Q: What does DFT (r2SCAN) give for orthorhombic Sr₃Pd₃Al₈ [#71]?
A: The ΔEf is -0.5 eV/atom.

Q: What does DFT (r2SCAN) give for tetragonal Sc₅SbAs₄ [#87]?
A: The ΔEf is -1.5 eV/atom.

Q: What does r2SCAN+rVV10 give for hexagonal BaIn₂As₂ [#194]?
A: The ΔEf is -0.8 eV/atom.

Q: What does r2SCAN+rVV10 give for C6H2Cl4InN2S4 [Cmcm]?
A: The ΔEf is -0.2 eV/atom.

Task: estimate the DFT (r2SCAN) result for orthorhombic MgPd₁₄Ag [#38].
Answer: ΔEf -0.1 eV/atom

Q: What does r2SCAN+rVV10 give for C6H4BrNO2Pb [C2/c]?
A: The ΔEf is -0.4 eV/atom.

Q: What does DFT (r2SCAN) give for Sc2B3C2 [Cmmm]?
A: The ΔEf is -0.7 eV/atom.

Q: What does DFT (r2SCAN) give for IrCuSn4 [I4/mcm]?
A: The ΔEf is -0.1 eV/atom.